Simulation summary

| compound | system | functional | remark | result |
|---|---|---|---|---|
| ZnO (hexagonal, P63mc) with 6.25% Hf occupancy on the Zn site (2.6×10²¹ cm⁻³) | ordered doping, neutral 3m-symmetry centers, lattice parameters constrained to undoped r2SCAN values, excluding spin-orbit coupling | HSE06 on r2SCAN geometries | this method missed its lab check; another form is close in energy, and other methods may prefer it | optical effective mass of the electrons 0.689 m_e; unscreened plasma energy 3.25 eV |
| surface obtained by adding 4.7 H atoms per nm² to bare W(110) | recoil ejection of WH from the surface, outward-normal kick to the whole WH group incl. shared ligands, 10 W-W, 1 W-H and 2 H-W bonds to the surface, W 1.11 Å below the highest atom, 0.85 nm² cell, 0 K | RPBE on r2SCAN geometries | the same calculation in r2SCAN missed its lab check on differences between elements' cohesive energies | frozen-atom removal energy (to take neutral WH far away with every atom frozen) 9.75 eV |
| non-crystalline In–Ga–Zn oxide with [In]:[Ga]:[Zn] = 3:1:1 | In atom (bonded to 6 O at 2.12 to 2.35 Å), melt-quench model no. 6, without defects | HSE06 on r2SCAN geometries | such values missed their lab check, which had only other elements; a learned potential made the glass | quadrupole coupling C_Q of ¹¹⁵In -80 MHz |
| aqueous-phase oxidation of Si(GeH3)(OH)2-GeH3 (a model cluster for SiGe) with H2O2 at the Si-Ge bond | concerted (one-step) oxidation with 1 M etchant and no further explicit water molecules | PBE0-D3(BJ)/SMD//B3LYP-D4 | this method missed its lab check; ωB97M-V's barriers for Ge and SiGe are far above those from measured etch rates | Gibbs energy barrier at 25 °C (largest rise from the reactants or any minimum reached first) 111.7 kJ/mol; log10 of the Eyring rate per bond in s⁻¹ (25 °C, 1 mol/L of etchant) -6.8 |
| decomposition of SiHCl3* to SiCl3* + H* over Ni/Si-terminated NiSi(111) in the presence of preadsorbed atomic chlorine (6.9 atoms/nm²) | supercell area of 1.16 nm² | harmonic transition-state theory on r2SCAN+rVV10//rev-vdW-DF2 | the same calculation in rev-vdW-DF2 missed its lab check on clean surfaces' barriers; the barrier may be too high, as the path starts above the reactants' lowest state; the layer rearranges into a higher form than its reference, and a lower one may exist; may be too fast, as any rise to the separated fragments isn't counted | log10 of the forward rate constant in s⁻¹ (200 °C) 0.5; log10 of the forward rate constant in s⁻¹ (300 °C) 2.5; log10 of the forward rate constant in s⁻¹ (400 °C) 3.9; log10 of the reaction probability per collision from the gas (300 °C, if the layer doesn't block it) -10.3 |
| clean Cu(100) single-crystal surface | ordered monolayer of the thiol C6HF5S (R-SH → RS* + ½ H2, R = pentafluorophenyl), molecules packed at 3.94 per nm², 2 to a cell | r2SCAN+rVV10 on rev-vdW-DF2 geometries | not checked against measurements; without the metal adatoms that real thiolates bind | reaction energy per molecule (from the uncoated surface and the gas, negative if favourable) -2.18 eV |
| tetragonal SrTiO3(001) with SrO termination, initially bare, after uptake of 9.9 HF/nm² | reaction HF(g) → HF(surface, split or whole), 1.21 nm² supercell | rev-vdW-DF2//r2SCAN+rVV10 | not checked against measurements; a rebuilt layer, which a real surface needn't reach | mean reaction energy (from zero up to this coverage) -1.63 eV; mean reaction energy (from 7.4 per nm² up to this coverage) -1.31 eV |
| subsurface interstitial O under the Pt(111) surface | the most weakly bound atom of an adsorbed layer of 14.8 O atoms/nm² (7 per cell), with the others left on the surface, most stable site up to 2.15 Å deep | r2SCAN+rVV10 on rescaled rev-vdW-DF2 geometries | the same calculation in rev-vdW-DF2 missed its lab check on pure metals; a host atom moved far off its site; metastable, as a structure with a displaced host atom lies lower; reference state: metastable, as a structure with a displaced host atom lies over 1 eV lower | energy relative to O on the surface -1.19 eV |